Calculated properties

Formula	System	Method	Remark	Total ionization cross section at an incident electron energy of 100 eV [Å²]	Total ionization cross section at an incident electron energy of 200 eV [Å²]	Total ionization cross section at an incident electron energy of 500 eV [Å²]	Total ionization cross section at an incident electron energy of 1000 eV [Å²]
gaseous SiMe3Br	name: bromotrimethylsilane	binary-encounter-Bethe (BEB) theory on Hartree-Fock orbitals with an ωB97M-V threshold	not checked against measurements	15.2	11.6	6.63	3.97
gaseous CrOCl2	name: dichlorooxochromium	binary-encounter-Bethe (BEB) theory on Hartree-Fock orbitals with an ωB97M-V threshold	not checked against measurements; its ionization threshold is unsure; Hartree-Fock's electronic state may differ from DFT's	9.82	8.03	4.87	3.00